Calculated properties

Nb3Al2C (space group P4132), fluorine substitutional on carbon, sublattice concentration 1/4 by GGA-PBEsol -> substitution energy -0.4 eV
Cd2HgS2Se (space group Imm2), phosphorus substitutional on selenium, sublattice concentration 1/5 by r²SCAN-L (remark: doubtful: it includes the strain energy of another functional's geometry) -> substitution energy 1.9 eV
CdZn3S3Se (space group P3m1), Mg substituting for Cd (next to 4 S), 1 in 8 by r²SCAN+D3(BJ)-ATM -> substitution energy -1.8 eV
Ba4Mg3 (space group Cmmm), lead substitutional on magnesium, sublattice concentration 1/12 by mBEEF (remark: doubtful: it includes the strain energy of another functional's geometry) -> substitution energy -1.4 eV
BaPdGeSi2 (space group I4mm), arsenic substitutional on germanium, sublattice concentration 1/5 by GGA-PBEsol -> substitution energy -0.3 eV
PbO2 (space group Pnma), Pd substituting for Pb, 1 in 8 by LDA (remark: doubtful: it includes the strain energy of another functional's geometry) -> substitution energy 1.6 eV
Cu3AsS4 (space group P-43m), tin substitutional on arsenic, sublattice concentration 1/4 by PET-MAD-S 1.6 (machine-learned potential) -> substitution energy -1.3 eV
HfS2, selenium substitutional on sulfur in a sheet, sublattice concentration 1/24 by LDA (remark: doubtful: it includes the strain energy of another functional's geometry) -> substitution energy 0.6 eV
Ti2In5 (space group P4/mbm), manganese substitutional on titanium, sublattice concentration 1/8 by HSE (remark: doubtful: the cells may be in different spin or electronic states, so their differences needn't come from the stated change) -> substitution energy -0.3 eV
PdPtNi2Ge2 (space group P4mm), gold substitutional on palladium, sublattice concentration 1/4 by HSE -> substitution energy 1.9 eV
wolframite InNbO4, chromium substitutional on indium, sublattice concentration 1/4 by r²SCAN+rVV10 (remark: doubtful: it includes the strain energy of another functional's geometry) -> substitution energy -0.9 eV
PtPd9Au2 (space group P4/mmm), Cu substituting for Pd (site 2 of 4), 1 in 18 by PET-OMAD-S (machine-learned potential) -> substitution energy -0.2 eV
Ag2GaAlSe4 (space group I-4), Zn substituting for Al, 1 in 4 by GGA-PBEsol -> substitution energy 1.3 eV
ZrIrAs (space group P31m), silicon substitutional on arsenic (next to 3 Ir and 6 Zr), sublattice concentration 1/9 by GGA-PBEsol -> substitution energy -0.8 eV
YNiIn (space group P31m), titanium substitutional on yttrium, sublattice concentration 1/9 by GGA-PBEsol -> substitution energy 1.0 eV
Nb2Fe (space group I4/mcm), cobalt substitutional on iron, sublattice concentration 1/8 by r²SCAN -> substitution energy -0.7 eV
La3Co2In4 (space group P3), Hg substituting for In (next to 3 In and 6 La), 1 in 12 by LDA (remark: doubtful: it includes the strain energy of another functional's geometry) -> substitution energy -0.3 eV
K2NbSnO6 (space group Fm-3m), tantalum substitutional on niobium, sublattice concentration 1/4 by r²SCAN (remark: doubtful) -> substitution energy -0.8 eV
2H-TaSe2 (space group P63/mmc), C substituting for Se, 1 in 16 by LDA (remark: doubtful: it includes the strain energy of another functional's geometry) -> substitution energy 2.5 eV
Ti2Ni (space group Fd-3m), Pt substituting for Ni, 1 in 8 by MS1 (remark: doubtful: it includes the strain energy of another functional's geometry) -> substitution energy -1.6 eV
Hf2Zr2Al3 (space group P6/mmm), tantalum substitutional on zirconium, sublattice concentration 1/12 by PET-MAD-S 1.6 (machine-learned potential) -> substitution energy 0.7 eV
Te2Br (space group Pnma), chlorine substitutional on bromine (site 2 of 2), sublattice concentration 1/16 by HSE06+D3(BJ) -> substitution energy -0.1 eV
Sr3Zr2RuO9 (space group P4/mmm), calcium substitutional on strontium (site 1 of 2), sublattice concentration 1/6 by GGA-PBEsol -> substitution energy 0.6 eV
Pt3CuAl8 (space group C2/m), lead substitutional on platinum (site 2 of 2), sublattice concentration 1/9 by r²SCAN (remark: doubtful: it includes the strain energy of another functional's geometry) -> substitution energy 3.5 eV